{"compound": "a-SiO2 functionalized with OH at 4.1 groups/nm²", "system": "surface O atom (bonded to Si, and to Ta of the adsorbate; 0.4 Å below the adsorbate-free surface's top heavy atom) beside reacted Ta(NMe2)5 (turned into C10H31N5Ta (with H from the slab, on O)), at a coverage of 0.69/nm²", "method": "r²SCAN+rVV10", "remark": "one small patch, and a learned potential made the glass; the surface is metastable, as it has a lower form; other products may be lower", "r(O-Si) [Å]": 1.59, "substrate–adsorbate bond distance d(O–Ta) [Å]": 2.03}